* cubic ScAl₃ in Pm3̄m, Zn randomly substituted for Al, 12.0 defects per 100 lattice sites, i.e. 16% of the Al sublattice, static lattice, directionally averaged: PBEsol + Kubo-Greenwood residual resistivity 12.2 μΩ cm, residual resistivity per defect concentration 1.0 μΩ cm per % of sites
* cubic W in Im3̄m, Ru randomly substituted for W, defect-to-lattice-site ratio 6.0:100, frozen ions, orientationally averaged: LDA + Kubo-Greenwood on PBEsol geometries residual resistivity 18.6 μΩ cm, residual resistivity per defect concentration 3.1 μΩ cm per % of sites
* cubic AlNi in Pm3̄m, Si randomly substituted for Al, 6.1 defects per 100 lattice sites, i.e. 12% of the Al sublattice, static lattice, directionally averaged: PBEsol + Kubo-Greenwood residual resistivity 3.5 μΩ cm, residual resistivity per defect concentration 0.57 μΩ cm per % of sites
* cubic CoSi₂ in Fm3̄m, F randomly substituted for Co, 5.8 defects per 100 lattice sites, i.e. 17% of the Co sublattice, static lattice, directionally averaged: r2SCAN + Kubo-Greenwood on PBEsol geometries (remark: many defects may have changed form on relaxing; not fully relaxed) residual resistivity 192 μΩ cm, residual resistivity per defect concentration 33 μΩ cm per % of sites
* cubic Mo in Im3̄m, Zr randomly substituted for Mo, defect-to-lattice-site ratio 12.0:100, frozen ions, orientationally averaged: r2SCAN + Kubo-Greenwood on PBEsol geometries residual resistivity 12.0 μΩ cm, residual resistivity per defect concentration 1.0 μΩ cm per % of sites
* cubic Rh in Fm3̄m, Cl randomly substituted for Rh, defect-to-lattice-site ratio 2.9:100, frozen ions, orientationally averaged: PBEsol + Kubo-Greenwood residual resistivity 11.8 μΩ cm, residual resistivity per defect concentration 4.1 μΩ cm per % of sites
* hexagonal Ru in P6₃/mmc, Ge randomly substituted for Ru, defect-to-lattice-site ratio 6.2:100, frozen ions, orientationally averaged: LDA + Kubo-Greenwood on PBEsol geometries residual resistivity 49.8 μΩ cm, residual resistivity per defect concentration 8.0 μΩ cm per % of sites